compound & space group & case & functional & remark & result \\
\hline
SiH₃CH₃* on Mo₃Si(110) (Si-terminated) with 8.9 Cl per nm² pre-adsorbed & - & surface cell area 1.35 nm² & RPBE//rev-vdW-DF2 & the same calculation in rev-vdW-DF2 missed its lab check on clean surfaces; it binds differently on the clean surface & adsorption energy difference from the bare surface (positive if weaker) 0.81 eV \\
single-layer α-In₂Se₃-structured In₂SSe₂ with atomic planes S/In/Se/In/Se from the bottom up & - & ref. polar phase with the 4-coordinated metal on the bottom, AbCaB stacking with both metals 6-coordinated and the central anion centred, fully relaxed lattice & LDA & not checked against measurements & energy relative to the polar phase -49.27 meV per 5-atom cell \\
tetragonal WSi₂ (tungsten disilicide) & I4/mmm, #139 & Nb incorporated on the Si sublattice, rich limits from the elemental reference phases or the onset of spontaneous vacancy formation, neglecting secondary compound phases & RPBE on r2SCAN geometries & not checked against measurements; may not be converged with the cell's size & defect formation energy of dissolved Nb, W-rich chemical potentials, bulk Nb reference 2.14 eV; defect formation energy of dissolved Nb, Si-rich chemical potentials, bulk Nb reference 2.59 eV \\
amorphous gallium zinc oxide with an atomic Ga:Zn ratio of 1:5 & - & Zn atom (bonded to 4 O; 3.56 Å from the defect) at an O vacancy holding one H (charge -1; as H on metal; the missing O was bonded to 1 Ga and 3 Zn; nearest metals Ga at 1.6 Å, Zn at 1.7 Å, Zn at 2.1 Å, Zn at 2.2 Å and Zn at 3.0 Å) & HSE06 on r2SCAN geometries & such values missed their lab check; a learned potential made the glass; it may ionize in a larger cell; metals trap two of the electrons, and in HSE06 such forms are almost never as stable as charge +1 & electric quadrupole interaction constant C_Q(⁶⁷Zn) 34.1 MHz \\
WO₃ (amorphous) & - & reaction W-O + HBr → W-Br + H-O of one molecule with one W-O bond, at one 1.7 Å bond picked for a low transition state, with the attacked W bonded to 4 O, and the leaving O to 1 W & r2SCAN+rVV10 & this method missed its lab check on reaction energies; a learned potential made the glass; other bonds change too; its cells are open ones, with large voids; the search is unsure in glasses with a metal; the molecule splits at another bond first; the attacked bond doesn't fully break & Gibbs energy of reaction Δ_rG (25 °C, all partial pressures 1 bar) -0.67 eV; Gibbs energy of reaction Δ_rG (400 °C, all partial pressures 1 bar) -0.08 eV; Gibbs energy of reaction Δ_rG (900 °C, all partial pressures 1 bar) 0.67 eV \\
zinc-blende Si₀.₅Ge₀.₅ & - & defect pair of a Si vacancy and B incorporated on the Ge sublattice, ordered alloy, total magnetic moment 0 μB for q = +1 and 1 μB for q = 0 & r2SCAN & one charge would lose its carrier to a band; depends on the cell's size; from an extrapolated curve; such barriers missed their lab check, and real ones can be far lower & E_b (Marcus), electron capture, q = +1 1.90 eV; E_b (Marcus), hole capture, q = 0 0.03 eV \\
zinc-blende boron arsenide & - & defect pair of an interstitial H atom and Si incorporated on the B sublattice, charge 0, atom: Si with 1 H at 1.52 Å and 4 As at 2.27 to 2.43 Å, part of the defect & PBEsol ΔSCF on r2SCAN geometries & such values missed their lab check; one k-point can split like atoms by about 0.3 eV; the frozen core may make Si's shifts 10 to 20% too large & Si 2p XPS chemical shift vs. Si on the B site (q = +1) -1.00 eV \\
the reaction Si2H6* → 2 SiH3* on Si-terminated NiSi2(111) precovered with 5.2 CH2CHCH2 per nm² & - & 1.15 nm² cell & harmonic transition-state theory on optB88-vdW//rev-vdW-DF2 & the same calculation in rev-vdW-DF2 missed its lab check on clean surfaces' barriers; the surface itself rearranges; the layer rearranges into a lower form than its reference; the layer has a lower arrangement that the search missed; counts from the reactant's rearranged layer; the search may have missed a lower arrangement of the layer; no saddle, and the path may rise further & log10(k_1/s⁻¹), forward step, T = 200 °C -15.7; log10(k_1/s⁻¹), forward step, T = 300 °C -10.4; log10(k_1/s⁻¹), forward step, T = 400 °C -6.6 \\
bilayer of a-Al₂O₃ on top of a-SiO₂ & - & O atom (bonded to 2 Si at 1.73 to 1.77 Å and 1 Al at 1.81 Å; 3.3 Å from the defect's centre; 1.4 Å into the amorphous SiO2 from the interface) at an O vacancy with added H (charge +3; 0.6 Å into the amorphous Al2O3 from the interface) in a stack & r2SCAN ΔSCF on HSE06 geometries & atoms' shifts narrowly missed their lab check; one small model of the interface; includes a wider rearrangement of the stack; atoms move off their sites; the passivant doesn't stay bonded at the defect & O 1s BE shift vs. the same atom without the defect 3.79 eV \\
amorphous In-Ga-Zn oxide (In:Ga:Zn = 1:4:1) & - & Ga atom (bonded to 4 O; 3.60 Å from the defect) at an O vacancy (charge 0; the missing O was bonded to 3 Ga; nearest metals Ga at 1.4 Å, Ga at 1.7 Å, Ga at 2.4 Å, Ga at 3.5 Å and In at 3.6 Å) & r2SCAN & not checked against measurements; a learned potential made the glass; with the core hole its sign may differ & initial-state contribution to the Ga 1s binding energy shift from the average over Ga atoms in the defect-free film -0.07 eV; defect-induced initial-state shift in the Ga 1s binding energy of the same atom -0.14 eV \\
amorphous gallium zinc oxide with an atomic Ga:Zn ratio of 1:1 & - & O atom (bonded to 4 Zn; 2.67 Å from the defect) at interstitial H (charge -1; as H on metal; nearest metals Ga at 1.5 Å, Zn at 2.1 Å, Ga at 2.7 Å, Zn at 2.9 Å and Ga at 3.1 Å) & r2SCAN & not checked against measurements; a learned potential made the glass; usually not the lowest form at this charge; without the cell's charged background, about 0.2 eV higher per unit of positive charge; with the core hole its sign may differ & initial-state contribution to the O 1s binding energy shift from the average over O atoms in the defect-free film -0.17 eV; defect-induced initial-state shift in the O 1s binding energy of the same atom 0.12 eV \\
a-Si₂N₂O whose surface holds 1.7 NH₂, 3.4 OH and 3.4 NH per nm² & - & O atom (in CH3O3S, which has no bond to the surface; bonded to S; accepting an H bond from N, accepting an H bond from O; one of 3 alike) of reacted MeSO3H (split into CH3O3S (with no bond to the surface) and H (on N)), surface coverage 0.85 nm⁻² & HSE06 ΔSCF on r2SCAN+rVV10 geometries & not checked against measurements; one small patch, and a learned potential made the glass; the surface is metastable, as it has a lower form; other products may be lower & O 1s XPS chemical shift from O bound to S in gas-phase methanesulfonic acid (MSA) -2.29 eV \\
one Kr atom on free-standing graphene with a 16-atom hole (four rings, fused as in pyrene) whose 10 rim atoms are replaced by O & - & at its physisorption site & r2SCAN+rVV10 & - & d_⊥ from the sheet midplane 0.06 Å; off-center distance from the middle of the defect, parallel to the surface 0.72 Å; Bader effective charge of Kr 0.00 e; distance d(Kr–O) from the guest Kr to the sheet's closest O 3.72 Å; maximum displacement of the membrane atoms 0.00 Å; total magnetization 0.00 Bohr magnetons \\
CHOH adsorbed on the Hf/N-terminated HfN(100) surface & - & - & rev-vdW-DF2 & this method missed its lab check & formation energy E_f with respect to gaseous CH₄, H₂O and H₂ 1.89 eV \\
Si(111)-OH with 100 % atop coverage of the top Si atoms & - & one impact of a neutral 25 eV Ar atom, normal incidence, aimed 0.1 Å from the highest Si atom, on a line passing 0.70 Å from H 2.1 Å above the top and 0.18 Å from O 1.7 Å above the top, slab at 0 K & r2SCAN+rVV10 on r2SCAN geometries & not checked against measurements; a longer run might end differently; one trajectory, not a mean & net energy change of the relaxed slab plus any departed species at rest, relative to the pristine slab and the free projectile 5.20 eV \\
OH-terminated α-Al₂O₃(0001) with 15.3 bridging OH nm⁻² & - & band of the bend of CH bonded to two C and Ru (mixed with the skeletal bend at CH bonded to two C and Ru; the 5th highest in wavenumber of 7 such; 3 modes per cell) at the reacting site after the step Ru(chd)(CO)3 → Ru(chd)(CO)2* + CO (chd = 1,3-cyclohexadiene), cell area 1.4 nm² & r2SCAN+rVV10 & such values missed their lab check in r2SCAN+rVV10; the product may have lower forms & ω_harm (lowest mode of the band) 989 cm^-1; upper end of the band's harmonic frequency range 1040 cm^-1 \\